Calculated properties

At the B3LYP-D4/C-PCM level, the second transition state in the aqueous cleavage of the Si-O bond of Si(OH)2F-OSiH3 (a cluster model of SiO2) by HF with acetic acid (3 further explicit waters, etchant at 1 mol/L, its parts already together, associative path; at this point: H transfer) shows a Si-O distance (bond to the leaving group) of 1.838 Å and a magnitude of the imaginary frequency of 544 cm-1.
At the B3LYP-D4/C-PCM level, the third transition state in the aqueous cleavage of the Si-O bond of SiF3-OSi(OH)3 (a cluster model of SiO2) by HF2⁻ with NH4⁺ (3 further explicit waters, etchant at 1 mol/L, its parts already together, associative path; at this point: H transfer) shows a Si-O distance (bond to the leaving group) of 1.882 Å and a magnitude of the imaginary frequency of 564 cm-1.
At the B3LYP-D4/C-PCM level, the second intermediate in the aqueous cleavage of the Si-O bond of Si(OSiH3)F2-OSiH3 (a cluster model of SiO2) by H3PO4 with H3O⁺ (3 further explicit waters, etchant at 1 mol/L, its parts already together, associative path; at this point: adduct) shows a Si-O distance (bond to the leaving group) of 1.631 Å.
According to B3LYP-D4/C-PCM, the third transition state in the aqueous cleavage of the Si-O bond of SiF3-OSi(OH)3 (a cluster model of SiO2) by water (3 further explicit waters, in pure water, associative path; at this point: H transfer) has a Si-O distance (bond to the leaving group) of 1.857 Å and a magnitude of the imaginary frequency of 566 cm-1.
According to B3LYP-D4/C-PCM, the intermediate in the aqueous cleavage of the Si-O bond of Si(C3H7)(OH)2-OSiH3 (a cluster model of a low-k film or a silane's monolayer) by F⁻ (3 further explicit waters, etchant at 1 mol/L, associative path; at this point: adduct) has a Si-O distance (bond to the leaving group) of 1.733 Å, a Si-F distance (new bond) of 1.854 Å and an angle between the new bond and the bond to the leaving group of 172 degrees.
At the B3LYP-D4/C-PCM level, the first intermediate in the aqueous cleavage of the Si-O bond of Si(OH)3-OSiH3 (a cluster model of SiO2) by HF (3 further explicit waters, etchant at 1 mol/L, associative path; at this point: adduct) shows a Si-O distance (bond to the leaving group) of 1.668 Å, a Si-F distance (new bond) of 1.746 Å and an angle between the new bond and the bond to the leaving group of 91 degrees.
At the B3LYP-D4/C-PCM level, the second intermediate in the aqueous cleavage of the Si-O bond of Si(CH3)(OH)2-OSiH3 (a cluster model of a low-k organosilicate) by HF with H3O⁺ (3 further explicit waters, etchant at 1 mol/L, its parts already together, associative path; at this point: adduct) shows a Si-O distance (bond to the leaving group) of 1.954 Å, a Si-F distance (new bond) of 1.685 Å and an angle between the new bond and the bond to the leaving group of 171 degrees.
According to B3LYP-D4/C-PCM, the second transition state in the aqueous cleavage of the Si-O bond of Si(OH)3-OSiH3 (a cluster model of SiO2) by HF (6 further explicit waters, etchant at 1 mol/L, associative path; at this point: H transfer) has a Si-O distance (bond to the leaving group) of 1.867 Å and a magnitude of the imaginary frequency of 450 cm-1.